Calculated properties

When AuCoBa2N (No. 123) (+0.5% biaxial strain parallel to (001)) is calculated with PET-OMat-S (machine-learned potential), the ΔE vs. the undeformed cell is 0.485 meV/atom and the average in-plane stress (tensile positive) is 0.638 GPa.
When Sc4FeAl3 (P4/mmm) (+1.6% biaxial strain in the (001) plane) is calculated with r2SCAN (remark: doubtful), the ΔE vs. the undeformed cell is 3.205 meV/atom.
We ran PET-OMAD-S (machine-learned potential) on Al2PtIrMg4 (No. 187) (-1% biaxial strain parallel to (0001)) and found that its ΔE vs. the undeformed cell is 2.446 meV/atom and its average in-plane stress (tensile positive) is -2.256 GPa.
When Rb4TeSSe4 (Cm) (+0.8% biaxial strain in the (100) plane) is calculated with MACE-MPA-0 (machine-learned potential), the ΔE vs. the undeformed cell is 0.292 meV/atom and the average in-plane stress (tensile positive) is 0.153 GPa.
When a sheet of SnZnSe2 (+3.6% biaxial strain in its plane) is calculated with PET-MAD-S 1.6 (machine-learned potential), the ΔE vs. the undeformed cell is 22.60 meV/atom and the mean in-plane 2D stress (positive = tensile) is 2.689 N/m.
When MoSi2-type PdTi2 (No. 139) (+0.5% uniaxial strain parallel to [001]) is calculated with PET-OMat-S (machine-learned potential), the ΔE vs. the undeformed cell is 0.107 meV/atom and the axial stress under uniaxial loading (tensile positive) is 0.391 GPa.
When Cu4PdSr (No. 187) (-1.5% biaxial strain parallel to (0001)) is calculated with N12, the ΔE vs. the undeformed cell is 3.622 meV/atom and the average in-plane stress (tensile positive) is -2.437 GPa.
When ordered PbSe0.5S0.5 (No. 123) (+4.5% shear deformation between [001] and [110]) is calculated with OFR2, the ΔE vs. the undeformed cell is 3.162 meV/atom and the shear stress τ is 0.828 GPa.
We ran r2SCAN on RhBaSi (No. 198) (-3% biaxial strain parallel to (110)) (remark: doubtful) and found that its ΔE vs. the undeformed cell is 11.14 meV/atom.
We ran r2SCAN on D03 GaMn3 (+1% biaxial strain parallel to (111)) (remark: doubtful) and found that its ΔE vs. the undeformed cell is 1.618 meV/atom and its average in-plane stress (tensile positive) is 2.315 GPa.
When Ca4ZnO5 (I4) (+0.5% biaxial strain in the (001) plane) is calculated with r2SCAN, the ΔE vs. the undeformed cell is 0.445 meV/atom and the average in-plane stress (tensile positive) is 1.287 GPa.
When WTiRb2N4 (No. 82) (+2% biaxial strain parallel to (001)) is calculated with PET-OMat-S (machine-learned potential), the ΔE vs. the undeformed cell is 3.628 meV/atom and the average in-plane stress (tensile positive) is 1.480 GPa.
When CuO (R3m) (+2.4% biaxial strain in the (0001) plane, other dimensions held) is calculated with SevenNet-0 (machine-learned potential), the ΔE vs. the undeformed cell is 10.73 meV/atom and the average in-plane stress (tensile positive) is 5.938 GPa.
We ran r2SCAN on WMoHf2O10 (No. 6) (+1% (001) biaxial strain, out-of-plane dimension fixed) and found that its ΔE vs. the undeformed cell is 2.776 meV/atom and its average in-plane stress (tensile positive) is 3.824 GPa.
We ran MEAM (force field) on Al3Co2 (No. 164) (+1% biaxial strain parallel to (11-20)) and found that its ΔE vs. the undeformed cell is 2.380 meV/atom and its average in-plane stress (tensile positive) is 2.706 GPa.
When CdPb5SeTe5 (No. 156) (-2.4% (0001) biaxial strain, out-of-plane dimension fixed) is calculated with GFN1-xTB (tight binding), the ΔE vs. the undeformed cell is 18.53 meV/atom and the average in-plane stress (tensile positive) is -4.379 GPa.